Calculated properties

H/Si0.5Ge0.5(100)-(2×1) with two H per dimer, one on each atom, Ga atom (in C2H6Ga; bonded to 2 C, and to Si of the surface) of the adsorbed product of the step Si-H* + GaMe3 → Si-GaMe2* + CH4, adsorbed at a surface density of 0.82 × 10¹⁴ per cm² by HSE06 ΔSCF on r2SCAN+rVV10 geometries (remark: its lab check passed, but had no case like this; one random arrangement of the alloy; its calibration, in a metal, may not carry over; the product may have lower forms) → binding energy Eb of the gallium 2p3/2 level with respect to the vacuum level of the surface without adsorbates (calibrated to one measured line) 1121.76 eV
clean GaAs(110), surface Ga atom (bonded to 2 As, and to 2 O of the adsorbate; 0.3 Å below the adsorbate-free surface's top heavy atom) beside intact adsorbed RuO4, adsorbed at a surface density of 0.74 × 10¹⁴ per cm² by HSE06 ΔSCF on r2SCAN+rVV10 geometries (remark: its lab check passed, but had no case like this; partly dissociated, with a bond stretched by over 18%; its calibration, in a metal, may not carry over; a bond of the surface opens) → binding energy Eb of the gallium 2p3/2 level with respect to the vacuum level of the surface without adsorbates (calibrated to one measured line) 1121.84 eV